Simulation summary

Crystal	Case	Method	Remark	(+2/+1) charge transition level above the VBM of amorphous InGaZnO4 [eV]
vacant O site near the boundary between non-crystalline SiO2 and non-crystalline InGaZnO4	in the amorphous InGaZnO4, 6.4 Å away from interface 1	HISS	one site in one model; one charge is only metastable; the glass itself may hold the carrier; a nearby site is lower; a lower state of another sort isn't counted; a lower structure may be missing; the same calculation in HSE06 missed its lab check	3.77